Task: estimate the TPSS result for a (11-20)-oriented surface of trigonal Bi2Mg2Sr (#164) (d_slab = 9.6 Å).
Answer: E_vac − E_CBM 3.15 eV